DFT results

Calculations on sulfur as an impurity at the asymmetrical 70° (10 -6 -4 1)//(8 -6 -2 -9) boundary in h.c.p. ruthenium (lowest-energy configuration from the search, coverage 1.99 nm⁻²) with LAK + Landauer transport (remark: the same calculation in r2SCAN missed its lab check on pure metals' clean boundaries; the solute changed the boundary's structure) yield a solute-induced increase in specific grain boundary resistance of 0.033 fΩ m², an areal resistance of 0.798 fΩ m², a mean electron reflectance with the (10 -6 -4 1) grain as the incident side of 52.9 %, a mean electron reflectance with the (8 -6 -2 -9) grain as the incident side of 58.6 % and a Landauer conductance per unit cross-sectional area of 0.6990 ×10¹⁵ S/m².

Calculations on Ge on Mg's site in MgO in Fm-3m (charge 0) with DFT-r2SCAN (remark: such values missed their lab check, which had only other elements; the frozen core may make Mg's shifts 10 to 20% too large) yield a Mg 2p core-electron binding energy shift ΔCEBE referenced to defect-free bulk (initial-state model, mean of 9 atoms at a distance of 3.0 Å from the defect centre) of 0.10 eV, a Mg 2p core-electron binding energy shift ΔCEBE referenced to defect-free bulk (initial-state model, mean of 3 atoms at a distance of 4.2 Å from the defect centre) of -0.14 eV and a Mg 2p core-electron binding energy shift ΔCEBE referenced to defect-free bulk (initial-state model, mean of 3 atoms at a distance of 4.3 Å from the defect centre) of -0.15 eV.

Calculations on gaseous ZrCl3(OEt) (name: trichloro(ethoxo)zirconium) with ωB97M-V//ωB97X-D3(BJ) yield an E(cation, optimized) − E(cation, neutral geometry) of -0.77 eV and an energy of the optimised anion relative to the vertically formed anion of -0.74 eV.

With rev-vdW-DF2, we obtain for the band of the rock of NH3 bonded to Ga (mixed with the wag of NH2 bonded to Ga; the higher in wavenumber of 2 such; 3 modes per cell) on GaN(0001) surface with 75% of the surface Ga sites terminated by NH2 and 25% by NH3 (A_cell = 1.0 nm²) (remark: the slab has an unscreened polarization field) a harmonic vibrational frequency (intensity-weighted average) of 929 cm^-1.

With RPA on r2SCAN's orbitals, we obtain for interstitial Na in amorphous Si4O5N2 (q = +1, cell-to-cell mean) (remark: not checked against measurements; a learned potential made the glass; from 1 of 2 cells) a r2SCAN-referenced change in the barrier to diffuse 10 Å away from the lowest site of 0.00 eV.

With r2SCAN+rVV10, we obtain for an isolated Ru adatom on W(110) with 25% Mo in the top layer (remark: not checked against measurements; the added element's arrangement is assumed) an adatom migration barrier for hopping in the most favorable direction of 1.004 eV.

Calculations on a free-standing (100) film of 8 cation layers cut from α-PbO2-type (Pbcn) GeO2 (indexed on a 4.3 × 5.3 × 4.8 Å cell, bare) with r2SCAN+rVV10 (remark: not checked against measurements) yield a cation sublattice layer spacing L1–L2 (L1 at the surface, both faces averaged) of 2.116 Å, a cation sublattice layer spacing L2–L3 (L1 at the surface, both faces averaged) of 2.148 Å, a cation sublattice layer spacing L3–L4 (L1 at the surface, both faces averaged) of 2.155 Å and a cation sublattice layer spacing L4–L5 (L1 at the surface, both faces averaged) of 2.152 Å.

With RPBE//rev-vdW-DF2, we obtain for the reaction Mo(C6H6)2(g) + 6 O2(g) → Mo(s) + C6H6(g) + 6 CO2(g) + 3 H2(g) (remark: this method missed its lab check, putting depositions too far uphill) a ΔEel for the reaction of -25.07 eV, a free energy of reaction, ΔGr, at 200 °C and a partial pressure of 1 bar for each gas of -27.14 eV, a free energy of reaction, ΔGr, at 300 °C and a partial pressure of 1 bar for each gas of -27.51 eV and a free energy of reaction, ΔGr, at 400 °C and a partial pressure of 1 bar for each gas of -27.88 eV.